Simulation summary

We ran HSE06 hybrid DFT on MnBe2F6 (C2/c) and found that its calculated minimum direct band gap is 6.39 eV.
We ran r2SCAN+rVV10 on BiPm2Cs3S6 (C2/m) (remark: 4f levels left out) and found that its calculated minimum direct band gap is 2.91 eV.
We ran HSE06 hybrid DFT on C8H7BrClNO (P21/c) and found that its calculated minimum direct band gap is 4.49 eV and its calculated band gap in the presence of spin-orbit coupling is 4.40 eV.
When VSn2CsF8 (P-1) is calculated with HSE06 hybrid DFT, the calculated minimum direct band gap is 3.44 eV and the calculated band gap in the presence of spin-orbit coupling is 3.41 eV.